compound	case	theory	remark	overall migration barrier of the domain wall past the defect in the easier direction [eV]	ΔE_barrier for the DW to pass the defect, overall, harder direction [eV]
W substituting for Ti at the head-to-tail 90° (101) domain wall in tetragonal PbTiO3	charge: +2, defect position (nonpolar parent cell): (0.5, 0.5, 0.5), domain-wall area per defect: 89 Å²	r2SCAN on r2SCAN+rVV10 geometries	not checked against measurements; the periodic cell distorts the wall's potential step; uncorrected for its images' field, which can attract the wall; a lower bound	0.170	0.278